formula, method, remark, bond cleavage energy at 0 K [eV]
cleavage of the MoO(OH)–O bond in gas-phase MoO2(OH), r²SCAN-D4//ωB97X-D3(BJ), not checked against measurements, 6.53
the gas-phase dissociation HF → F + H, r²SCAN-D4//ωB97X-D3(BJ), not checked against measurements, 5.68
gas-phase dissociation AlCl2(NHMe) → AlCl2 + NHMe, ωB97M-V//ωB97X-D3(BJ), not checked against measurements, 4.32
the gas-phase dissociation Mo(NtBu)(NH2) → Mo(NH2) + NtBu, PBE0-D3(BJ)//ωB97X-D3(BJ), not checked against measurements; a structure keeps a stray imaginary mode, 4.52
the gas-phase dissociation SnH2(PH3) → SnH2 + PH3, r²SCAN-D4//ωB97X-D3(BJ), not checked against measurements, 0.74
gas-phase dissociation Ta(NtBu)(NEtMe) → Ta(NEtMe) + NtBu, r²SCAN-D4//ωB97X-D3(BJ), not checked against measurements, 5.79
the gas-phase dissociation IrH2Cl2 → IrH2Cl + Cl, CCSD(T)//ωB97X-D3(BJ), not checked against measurements, 3.34
gas-phase dissociation GaCl(NEtMe) → Ga(NEtMe) + Cl, PBE0-D3(BJ)//ωB97X-D3(BJ), not checked against measurements, 2.55
cleavage of the GaH2–Cl bond in gas-phase GaH2Cl, r²SCAN-D4//ωB97X-D3(BJ), not checked against measurements, 4.54
the gas-phase dissociation CuF(NH2) → Cu(NH2) + F, B2GP-PLYP-D3(BJ)//ωB97X-D3(BJ), not checked against measurements; the double hybrid and the other functionals disagree, 3.41
bond scission in a free V(SH)2 molecule to form V(SH) and SH, B2GP-PLYP-D3(BJ)//ωB97X-D3(BJ), not checked against measurements, 3.52
the gas-phase dissociation ScCl2(NCO) → ScCl(NCO) + Cl, B2GP-PLYP-D3(BJ)//ωB97X-D3(BJ), not checked against measurements, 5.40